DFT results

AgHg2GaTe4 [I-42m] by r2SCAN+rVV10 => occupation n_4p per Ga atom 1.9, occupation n_5s per Te atom 1.8, occupied Te 5s band center relative to the valence band maximum -11.34 eV, occupation n_5p per Te atom 4.6, occupied Te 5p band center relative to the valence band maximum -2.61 eV